DFT results

With GGA-PBE, we obtain for a Ga_{Cd} center (next to 1 S and 3 Se) in trigonal Cd4S2SeTe [P3m1] (1 in 16) (remark: doubtful: it includes the strain energy of another functional's geometry) a substitutional energy of 0.6 eV.
Calculations on a Ga_{V} center in trigonal TiVS4 [P-3m1] (under -2.4% of biaxial strain in the (0001) plane, 1 in 4) with PBE+D3(BJ) yield a substitutional energy of 2.6 eV.
Calculations on an O_{C} center in trigonal Ta3Nb3C2B4 [P-3m1] (1 in 6) with GGA-PBEsol yield a substitutional energy of -2.9 eV.
Calculations on N substituting for O (next to 2 Hf) in HfZrO4 [P-4m2] (1 in 16) with SevenNet-0 (machine-learned potential) yield a substitutional energy of 5.1 eV.